DFT results

* the reaction cyclo[CCCH(O)CHCHCH]* → CCHCHCHCH(C)O* on Ru(10-15): optB88-vdW//rev-vdW-DF2 (remark: the same calculation in rev-vdW-DF2 missed its lab check) E_TS − E_IS, with the adsorbed reactant as initial state 0.71 eV
* SiCl3* → SiCl2* + Cl* on Mo(110): r²SCAN+rVV10//rev-vdW-DF2 (remark: the same calculation in rev-vdW-DF2 missed its lab check; the saddle is mainly another motion than the bond's breaking) E_TS − E_IS, with the adsorbed reactant as initial state 0.01 eV